Computed values

When gas-phase cleavage of IrH(CO)3⁺ into IrH(CO)2 and CO with charge retention on CO is calculated with ωB97M-V//ωB97X-D3(BJ) (remark: not checked against measurements), the E_diss at 0 K is 7.82 eV.
We ran ωB97M-V//ωB97X-D3(BJ) on the gas-phase dissociation HfCl(NMe2)3⁻ → HfCl(NMe2)2 + NMe2⁻ (remark: not checked against measurements; the ion is at best metastable; a dipole-bound anion wouldn't show in this basis) and found that its E_diss at 0 K is 3.33 eV.
We ran ωB97M-V//ωB97X-D3(BJ) on the gas-phase dissociation AlMe2(CH2SiMe3)⁻ → AlMe(CH2SiMe3) + CH3⁻ (remark: not checked against measurements; the ion is at best metastable) and found that its E_diss at 0 K is 3.54 eV.
We ran ωB97M-V//ωB97X-D3(BJ) on the gas-phase dissociation SnMeF⁺ → SnF + CH3⁺ (remark: not checked against measurements) and found that its E_diss at 0 K is 3.48 eV.
When the gas-phase dissociation MoO2(OiPr)⁺ → MoO2⁺ + OiPr is calculated with ωB97M-V//ωB97X-D3(BJ) (remark: not checked against measurements), the E_diss at 0 K is 4.63 eV.
We ran ωB97M-V//ωB97X-D3(BJ) on the gas-phase dissociation AlH(NMe2)⁻ → AlH⁻ + NMe2 (remark: not checked against measurements) and found that its E_diss at 0 K is 3.39 eV.
When the gas-phase dissociation SiH2(NsBu2)⁻ → SiH(NsBu2)⁻ + H is calculated with ωB97M-V//ωB97X-D3(BJ) (remark: not checked against measurements), the E_diss at 0 K is 3.23 eV.
We ran ωB97M-V//ωB97X-D3(BJ) on the gas-phase fragmentation [AlH(AsH3)]⁺ → [AlH]⁺ + AsH3 (remark: not checked against measurements) and found that its E_diss at 0 K is 1.22 eV.
When the gas-phase dissociation SbHBr⁻ → SbH⁻ + Br is calculated with ωB97M-V//ωB97X-D3(BJ) (remark: not checked against measurements), the E_diss at 0 K is 3.01 eV.
When gas-phase cleavage of Ru(C2H4)(CO)⁺ into Ru(C2H4) and CO with charge retention on CO is calculated with ωB97M-V//ωB97X-D3(BJ) (remark: not checked against measurements), the E_diss at 0 K is 9.07 eV.
We ran ωB97M-V//ωB97X-D3(BJ) on SiF3(OCH2CF3)⁺ → F⁺ + SiF2(OCH2CF3) in the gas phase (remark: not checked against measurements) and found that its E_diss at 0 K is 13.11 eV.
When the gas-phase dissociation SiH3(iPr-amd)⁺ (rearranged) → SiH2(iPr-amd)⁺ + H (iPr-amd: N,N'-diisopropylacetamidinato) is calculated with ωB97M-V//ωB97X-D3(BJ) (remark: not checked against measurements), the E_diss at 0 K is 0.77 eV.